DFT results

1. tetragonal magnesium oxide in P4₂/mnm, no. 136, -1% strain applied along the [110] axis: r2SCAN meta-GGA average strain perpendicular to the loading direction 0.231 %